Calculated properties

Compound; Space group; Case; Method; Remark; Result
the aqueous equilibrium [MnF(H2O)5]⁺ + F⁻ ⇌ [MnF2(H2O)4] + H2O; -; -; ωB97M-V/C-PCM//B3LYP-D4 with no outer waters; the same calculation in ωB97M-V/SMD missed its lab check; base-10 logarithm of the binding constant K at 25 °C 11.8
gaseous InFBr⁺; -; singlet, cation of: bromofluoroindium; ωB97X-D3(BJ); -; "In–F separation 1.857 Å; In–Br separation 2.315 Å; Br–In–F angle 180 degrees"
tetragonal (P42/nmc) Hf0.75Zr0.25O2 with La on 6.25% of the cation sites and compensating vacancies on 1.56% of the O sites; -; stress-free, one quasi-random Hf23Zr7La2O63 cell; r2SCAN+rVV10; "the tetragonal cell is distorted, and is tetragonal only on average; the atoms moved further after the cell was relaxed, which leaves some stress"; "effective coordination of O atoms 3.3; average first-shell bond length of O 2.148 Å"
hydroxylated α-cristobalite SiO2(101) with 4.9 single silanols per nm²; -; etch step (*O)3Si(CH3) + F(g) → (*O)3Si(CH2•) + HF(g) (F• taking H), periodic surface cell, 1.63 nm² in area; ωB97M-V//r2SCAN+rVV10; "r2SCAN+rVV10 missed its lab check on barriers; no saddle was found; semilocal DFT tends to lower or remove radicals' barriers"; maximum energy climb along the path through desorption, from any state to a later one 0.54 eV
hexagonal silicon carbide; P63mc, #186; Al_Si at the C-core 90° Shockley partial in the basal plane, 4H polytype, Burgers vector 1/3⟨1-100⟩, line along ⟨11-20⟩, glide plane (0001), core structure: glide set, with the double-period reconstruction, one defect per 12.3 Å of line; HSE06 on r2SCAN geometries; not checked against measurements; "equilibrium charge state q at the dislocation core for EF = E_VBM + Eg/2 -1 e; lowest-formation-energy charge state in the bulk crystal, EF at midgap -1 e"
polar orthorhombic (Pca21) ZrO2 with C on 6.25% of the cation sites; -; stress-free, one quasi-random Zr30C2O64 cell, uniform polarization reversal through the tetragonal structure; LDA; "not checked against measurements; the tetragonal structure is distorted"; "polarisation switching barrier 99.9 meV per formula unit; energy of the switched state relative to the initial state, with the dopant sites unchanged 0.4 meV per formula unit; spontaneous polarisation along c, taken as half the switched charge 51.7 μC cm⁻²"
Si0.5Ge0.5(100) with every Si–Ge dimer saturated by OH (on Si) and H (on Ge), adjacent dimers in a row oppositely oriented; -; "surface Si atom (bonded to O, Si and Ge, and to O of the adsorbate; 1.4 Å below the adsorbate-free surface's top heavy atom) beside reacted acetic acid (inserted into a surface Ge-Si bond), 0.82 nm⁻² coverage"; HSE06 ΔSCF on r2SCAN+rVV10 geometries; "one random arrangement of the alloy; other products may be lower"; "Si 2p3/2 binding energy (referenced to the vacuum level of the adsorbate-free surface, calibrated to one measured line) 105.37 eV; binding energy offset of the silicon 2p3/2 photoemission peak from the substrate's own peak 1.63 eV"
the gas-phase reaction W(vinyl)F5 → WF5 + vinyl; -; -; a collision-limit estimate on PBE0-D3(BJ); not checked against measurements; "log₁₀ of the upper-bound high-pressure-limit rate coefficient in s⁻¹ at 200 °C -5.7; log₁₀ of the upper-bound high-pressure-limit rate coefficient in s⁻¹ at 300 °C -1.3; log₁₀ of the upper-bound high-pressure-limit rate coefficient in s⁻¹ at 400 °C 1.8"
non-crystalline In-Ga oxide of metal composition In:Ga = 1:1; -; "O atom (of those within 4 Å) whose 1s level changes most at an O vacancy holding one H (charge -1; with two electrons trapped on metals)"; LAK on r2SCAN geometries; "such values missed their lab check; a learned potential made the glass; some sites may ionize in a larger cell; most sites are probably less stable than at charge +1"; "mean magnitude of the ¹⁷O quadrupolar coupling constant C_Q over 10 sites 3.29 MHz; minimum magnitude of the ¹⁷O quadrupolar coupling constant C_Q over 10 sites 1.40 MHz; upper end of the range of ¹⁷O C_Q magnitudes across 10 sites 5.40 MHz; spread (1 s.d.) in the absolute value of the nuclear quadrupole coupling constant C_Q of ¹⁷O among 10 sites 1.54 MHz"
clean Si(001)-2×1 at an in-plane strain of +1.5%; -; reaction SiH2Cl2(g) → SiHCl2* + H* (dissociative adsorption) at the two atoms of one dimer (bare Si and bare Si), slab model with a 2.44 nm² lateral cell; r2SCAN+rVV10; not checked against measurements; "E_ads of the unreacted molecule (negative = bound) -0.40 eV; reaction energy relative to the separated reactants -2.42 eV"
cross-layer P_SV_S complex in suspended monolayer 2H-MoS2; -; -; r2SCAN+rVV10; such values missed their lab check; "ε(0/+1) − Ev 0.05 eV; Ec − ε(0/+1) 1.72 eV; position of the +1/0 defect transition level relative to E_vac -6.11 eV; ε(-1/0) − Ev 0.96 eV; Ec − ε(-1/0) 0.81 eV; position of the 0/-1 defect transition level relative to E_vac -5.20 eV"
aluminum arsenide; -; substitutional zinc impurity at the aluminum site (Zn(Al)), -1 charge state, 1 × 10²⁰ defects per cm³, excluding phonon scattering by free carriers; r2SCAN + T-matrix and Boltzmann transport; "this method missed its lab check on dopants that give free carriers; the defect's scattering is probably a little low"; "average rate of phonon scattering by defects at 0.5 THz from bond-stiffness changes alone 0.0015 ns⁻¹; average rate of phonon scattering by defects at 1 THz from bond-stiffness changes alone 0.025 ns⁻¹; average rate of phonon scattering by defects at 1.5 THz from bond-stiffness changes alone 0.16 ns⁻¹; average rate of phonon scattering by defects at 2 THz from bond-stiffness changes alone 1.1 ns⁻¹; average rate of phonon scattering by defects at 3 THz from bond-stiffness changes alone 22 ns⁻¹; average rate of phonon scattering by defects at 4 THz from bond-stiffness changes alone 18 ns⁻¹"
amorphous phase of Y2O3; -; one H2O molecule, lowest-energy interstitial site of one cell, centre 2.17 Å from the nearest pristine host atom, shortest contact with the host H···O 1.32 Å, static configuration; r2SCAN+rVV10; "a learned potential made the glass; for the intact gas, which may also react with the glass"; "highest harmonic frequency of the guest (host atoms fixed) 3200 1/cm; 2nd highest harmonic frequency of the guest (host atoms fixed) 1590 1/cm; harmonic vibrational frequency of the guest's 3rd highest mode with the glass atoms frozen 1510 1/cm; 4th highest guest harmonic frequency in the frozen-host approximation 1260 1/cm; 5th highest guest harmonic frequency in the frozen-host approximation 1050 1/cm; 6th highest guest harmonic frequency in the frozen-host approximation 900 1/cm"
post-reaction complex for the gas-phase ligand metathesis TaF5 + AlCl3 → TaClF4 + AlCl2F; -; singlet spin state; ωB97M-V//ωB97X-D3(BJ); not checked against measurements; H − H(separated reactants) at 298 K -142.1 kJ/mol
an O vacancy near the interface of SiO2 on Si(001) (model 2); -; 2.5 Å into the amorphous SiO2 from interface 1, at a site bonded to 2 Si; HSE; "one site in one model; this method missed its lab check"; Fermi contact coupling of 29Si at the atom carrying the most spin, charge state +1 -1078.4 MHz
one In atom on free-standing graphene with a single C vacancy; -; -; HSE06+rVV10 on r2SCAN+rVV10 geometries; not checked against measurements; Eb for penetration through the sheet, from the landing site 3.73 eV
tetragonal P42/nmc phase of Hf0.5Zr0.5O2 with W substituting on 6.25% of the cation sublattice, charge-balanced by vacancies on 3.12% of the cation sites; -; 0 GPa, Zr15Hf14W2O64 quasirandom supercell, single configuration; LDA; "the same calculation in r2SCAN+rVV10 missed its lab check; the tetragonal cell is distorted, and is tetragonal only on average"; "mean strain-clamped static permittivity, electronic plus ionic 36.9; lowest principal low-frequency permittivity at constant strain, electronic plus ionic 24.0; intermediate principal static dielectric constant at constant strain 39.5; greatest principal value of the static relative permittivity tensor at zero strain change 47.3"
O/CoSi2(110) adlayer system with atomic O on the mixed Co/Si termination; -; slab area 1.21 × 10⁻¹⁴ cm² per cell; rev-vdW-DF2; "not checked against measurements; the surface itself rearranges; at best metastable in rev-vdW-DF2; lies above a mixture of thinner and denser layers in rev-vdW-DF2; the program warned about an electronic state; may be far too high, as forms that rebuild the surface were set aside"; integral formation energy per adsorbate at 18.1 nm⁻², referred to gaseous O2 -3.24 eV
aluminum nitride; -; substitutional erbium impurity at the aluminum site (Er(Al)), isotropic average, with 1e20 neutral defects per cm³; r2SCAN + T-matrix and Boltzmann transport; this method missed its lab check; "lattice thermal conductivity at 300 K with defect scattering from the mass difference only 125 W m-1 K-1; lattice thermal conductivity κL at 300 K including only the force-constant perturbation of the defect 191 W m-1 K-1"
BHCl2(a) → BCl2(a) + H(a) on the Mo(110) facet; -; -; harmonic transition-state theory on optB88-vdW//rev-vdW-DF2; the same calculation in rev-vdW-DF2 missed its lab check on barriers; "log10(kf/s⁻¹) at 200 °C 9.0; log10(kf/s⁻¹) at 300 °C 9.8; log10(kf/s⁻¹) at 400 °C 10.4; log10 of the backward rate constant in site⁻¹ s⁻¹ at 300 °C and unit coverages 9.9; log10 of the reactive sticking coefficient at 300 °C 0.0"
gallium(III) nitride; -; tungsten interstitial (W(i)), total magnetic moment 2 μB for q = +2 and 1 μB for q = +1, metastable configuration at q = +1; DD-r2SCAN; -; "configuration-coordinate difference ΔQ between the q = +2 and q = +1 equilibrium geometries 2.26 amu^½ Å; maximum atomic displacement between charge states +2 and +1 0.17 Å"
gas-phase reaction AlMe2Cl(NH2Me) → AlMe2Cl + MeNH2; -; -; PBE0-D3(BJ); this method missed its lab check; "bond dissociation enthalpy at 298 K 128.6 kJ/mol; reaction entropy change at 298 K, 1 bar 164 J/(mol K)"
zinc(II) oxide; -; hydrogen interstitial (H(i)), charge state +1, free-carrier scattering neglected, directionally averaged; PBEsol (partly with r2SCAN force constants) + T-matrix and Boltzmann transport; "the same calculation in r2SCAN missed its lab check on dopants that give free carriers; the defect's scattering is probably a little low; rough, as an atom is too loosely held to be harmonic"; "phonon thermal conductivity at 300 K and a defect density of 1 × 10¹⁷ cm⁻³ 46.3 W m-1 K-1; lattice thermal conductivity κL (300 K, 1e18 defects/cm³) 45.6 W m-1 K-1; phononic thermal conductivity at 300 K with 1 × 10¹⁹ defects per cubic centimetre 41.0 W m-1 K-1; lattice thermal conductivity at 300 K for a defect concentration of 1 × 10²⁰ cm⁻³ 27.6 W m-1 K-1; κL at 300 K with 1 × 10²¹ defects/cm³ 11.7 W m-1 K-1"
am-Al2O3 with a surface OH concentration of 7.2 per nm²; -; "surface Al atom (bonded to 3 O, and to N of the adsorbate; 0.7 Å below the adsorbate-free surface's top heavy atom) beside intact adsorbed NH, 0.90 nm⁻² coverage"; PBEsol ΔSCF on r2SCAN+rVV10 geometries; "one small patch, and a learned potential made the glass; the surface is metastable, as it has a lower form; its calibration, in a metal, may not carry over; at best metastable, as a reacted form is lower; a bond of the surface opens"; Al 2p3/2 binding energy (referenced to the vacuum level of the adsorbate-free surface, calibrated to one measured line) 79.02 eV